## amorphous InGaZnO4 with a low mass density of 4.75 g cm⁻³, O atom (bonded to 3 In and 1 Ga at 1.95 to 2.62 Å), pristine, quenched model 5
HSE06 on r²SCAN geometries results
remark: such values missed their lab check; a learned potential made the glass
electric quadrupole coupling constant C_Q of the O-17 nucleus: -3.80 MHz